- Rb4NaTiWO3F9(011) surface [Pm]: DFT-r2SCAN surface energy per unit area 0.24 J m⁻²